{"formula": "P63/mmc MnAs (10-10) with a P-6m2 WC (10-11) overlayer", "xc": "r2SCAN+rVV10", "separation work [J/m2]": 2.33, "shortest interatomic distance across the interface [Å]": 2.19, "V_CPD [eV]": -0.617}
{"formula": "F-43m GaAs (111)B with a Fm-3m VH2 (111) overlayer", "xc": "r2SCAN+rVV10", "remark": "this method failed a lab check: work of separation", "separation work [J/m2]": 1.06}